Formula, Symmetry, Method, Result
Hf2TaNbCr2N6, C2, DFT (PBEsol), crystal density 11.05 g/cm3; average distance from each atom to its closest neighbor 2.113 Å; a 5.356 Å; lattice parameter b 9.139 Å; unit-cell parameter c 5.326 Å; β (conventional cell) 109.3 °
Hf₂TiPt₂NiAl₃, No. 38, r2SCAN meta-GGA, crystal density 10.61 g/cm3; average distance from each atom to its closest neighbor 2.590 Å; a 3.439 Å; lattice parameter b 12.12 Å; unit-cell parameter c 7.016 Å; Hf–neighbour distance averaged over the 11 closest atoms 2.901 Å
Sc5AgSe4S4, Imm2, HSE06 hybrid DFT, crystal density 3.903 g/cm3; average distance from each atom to its closest neighbor 2.536 Å; a 7.738 Å; lattice parameter b 7.829 Å; unit-cell parameter c 10.91 Å; S–neighbour distance averaged over the 4 closest atoms 2.576 Å
Hf₂TaMoNb₂, No. 74, r2SCAN meta-GGA, crystal density 12.02 g/cm3; average distance from each atom to its closest neighbor 2.818 Å; a 4.696 Å; lattice parameter b 4.703 Å; unit-cell parameter c 20.52 Å; Ta–neighbour distance averaged over the 13 closest atoms 3.021 Å
Ti₇NbMo₂Ni₂, No. 107, r2SCAN meta-GGA, crystal density 6.620 g/cm3; average distance from each atom to its closest neighbor 2.659 Å; a 4.411 Å; unit-cell parameter c 19.01 Å; Ti–neighbour distance averaged over the 14 closest atoms 2.905 Å; Nb–neighbour distance averaged over the 14 closest atoms 2.900 Å
Rh4Al3GaGe2, Cm, r2SCAN meta-GGA, crystal density 7.650 g/cm3; average distance from each atom to its closest neighbor 2.502 Å; a 12.61 Å; lattice parameter b 4.133 Å; unit-cell parameter c 7.159 Å; β (conventional cell) 124.6 °
Sc₄Tl₃InSe₈, No. 166, HSE06 hybrid DFT, crystal density 6.123 g/cm3; average distance from each atom to its closest neighbor 2.866 Å; a 7.906 Å; unit-cell parameter c 23.14 Å; In–neighbour distance averaged over the 6 closest atoms 3.277 Å; Tl–neighbour distance averaged over the 6 closest atoms 3.285 Å
Zr₂Ni₂Au, No. 127, r2SCAN meta-GGA, crystal density 10.16 g/cm3; average distance from each atom to its closest neighbor 2.574 Å; a 6.986 Å; unit-cell parameter c 3.327 Å; Zr–neighbour distance averaged over the 6 closest atoms 2.657 Å
CaSnGeP₂, No. 160, r2SCAN+rVV10, crystal density 4.368 g/cm3; average distance from each atom to its closest neighbor 2.658 Å; Ge–neighbour distance averaged over the 3 closest atoms 2.530 Å; Sn–neighbour distance averaged over the 3 closest atoms 2.660 Å
Ti₄Hf₂Ir₄Co₂AlGa₃, No. 42, r2SCAN meta-GGA, crystal density 11.67 g/cm3; average distance from each atom to its closest neighbor 2.636 Å; a 7.916 Å; lattice parameter b 7.937 Å; Al–neighbour distance averaged over the 13 closest atoms 2.802 Å; Ga–neighbour distance averaged over the 13 closest atoms 2.811 Å
Ca3Mg6SbP2As3, P31m, HSE06 hybrid DFT, crystal density 3.171 g/cm3; average distance from each atom to its closest neighbor 2.702 Å; a 7.555 Å; unit-cell parameter c 7.145 Å; P–neighbour distance averaged over the 4 closest atoms 2.599 Å; Sb–neighbour distance averaged over the 4 closest atoms 2.814 Å
Sc₂Ti₂Cu₈In₃Ga, No. 139, DFT (PBEsol), crystal density 7.459 g/cm3; average distance from each atom to its closest neighbor 2.649 Å; a 6.385 Å; unit-cell parameter c 12.10 Å; In–neighbour distance averaged over the 14 closest atoms 2.942 Å; Ga–neighbour distance averaged over the 14 closest atoms 2.871 Å
Cu5Al2Ga, Fmmm, DFT (PBEsol), crystal density 7.359 g/cm3; average distance from each atom to its closest neighbor 2.510 Å; Al–neighbour distance averaged over the 12 closest atoms 2.644 Å
MnNiCd₆, No. 123, DFT (PBEsol), crystal density 9.208 g/cm3; average distance from each atom to its closest neighbor 2.901 Å; a 5.863 Å; unit-cell parameter c 4.134 Å; Cd–neighbour distance averaged over the 12 closest atoms 2.929 Å
Ta₄Pt₄AlIn₃, No. 215, HSE06 hybrid DFT, crystal density 13.30 g/cm3; average distance from each atom to its closest neighbor 2.645 Å; a 6.164 Å; Al–neighbour distance averaged over the 4 closest atoms 2.597 Å; In–neighbour distance averaged over the 4 closest atoms 2.694 Å
Cu₄ZnCdGe₂Se₈, No. 38, r2SCAN meta-GGA, crystal density 5.587 g/cm3; average distance from each atom to its closest neighbor 2.418 Å; a 8.034 Å; lattice parameter b 8.024 Å; unit-cell parameter c 11.15 Å; Zn–neighbour distance averaged over the 4 closest atoms 2.503 Å